DFT results

RhPtZnIn (Pmmm) by DFT (r2SCAN) -> occupation n_4d per Rh atom 8.6, centroid of the occupied Rh 4d PDOS (EF = 0) -2.26 eV, occupation n_5d per Pt atom 9.2, centroid of the occupied Pt 5d PDOS (EF = 0) -3.41 eV, occupation n_3d per Zn atom 10, centroid of the occupied Zn 3d PDOS (EF = 0) -7.36 eV